Compound, Space group, Theory, Result
Bi4SeS3Cl4, Pm, PBE+D3(BJ), mean distance from S to its 3 nearest neighbours 2.693 Å; mean distance from Se to its 3 nearest neighbours 2.795 Å
ordered BiSbSe1.5S1.5, Cm, PBE+D3(BJ), mean distance from S to its 3 nearest neighbours 2.776 Å
OS3Zr2, Pmc21, DFT (r2SCAN), mean distance from S to its 3 nearest neighbours 2.703 Å
Co3Ni3S4Sn4, Cm, DFT (PBEsol), mean distance from S to its 3 nearest neighbours 2.153 Å
HfSSe, C2/m, PBE+D3(BJ), mean distance from S to its 3 nearest neighbours 2.536 Å; mean distance from Se to its 3 nearest neighbours 2.674 Å
CdIn2SSe3, P1, DFT (r2SCAN), mean distance from S to its 3 nearest neighbours 2.515 Å
Cs2Y2Hg2Se5S, Amm2, DFT (r2SCAN), mean distance from S to its 3 nearest neighbours 2.731 Å
Sb3GaS4Te2, Cm, r²SCAN+D3(BJ), mean distance from S to its 3 nearest neighbours 2.652 Å
antimony sulfide iodide, P21/m, DFT (PBEsol), mean distance from S to its 3 nearest neighbours 2.624 Å
ordered Hf0.75Zr0.25TeS0.25Se0.75, Cm, r²SCAN+D3(BJ), mean distance from S to its 3 nearest neighbours 2.563 Å; mean distance from Te to its 3 nearest neighbours 2.877 Å
Bi2S2Se, P2/m, PBE+D3(BJ), mean distance from S to its 3 nearest neighbours 2.848 Å
ZrTi3S6O2, Amm2, DFT (PBE), mean distance from S to its 3 nearest neighbours 2.492 Å
TaZrTe2S2, P2/m, PBE+D3(BJ), mean distance from S to its 3 nearest neighbours 2.501 Å; mean distance from Te to its 3 nearest neighbours 2.854 Å
STeW, Cm, rev-vdW-DF2, mean distance from S to its 3 nearest neighbours 2.416 Å; mean distance from Te to its 3 nearest neighbours 2.742 Å
Bi3S3SbTe3, Cm, PBE+D3(BJ), mean distance from S to its 3 nearest neighbours 2.748 Å
K2OS3Y2, Pm, DFT (PBEsol), mean distance from S to its 3 nearest neighbours 2.742 Å; mean distance from O to its 3 nearest neighbours 2.290 Å
Pt3SSe4Te, Cm, PBE+D3(BJ), mean distance from S to its 3 nearest neighbours 2.441 Å; mean distance from Te to its 3 nearest neighbours 2.639 Å
W3MoS2O6, Cm, PBE+D3(BJ), mean distance from S to its 3 nearest neighbours 2.379 Å; mean distance from O to its 3 nearest neighbours 2.057 Å
ordered GaAlSe2.5S0.5, Cm, DFT (PBEsol), mean distance from S to its 3 nearest neighbours 2.444 Å; mean distance from Se to its 3 nearest neighbours 2.486 Å
SnGe7Se5S3, Pm, rev-vdW-DF2, mean distance from S to its 3 nearest neighbours 2.523 Å
ordered Sb2Se2.5S0.5, Cm, PBE+D3(BJ), mean distance from S to its 3 nearest neighbours 2.681 Å; mean distance from Se to its 3 nearest neighbours 2.864 Å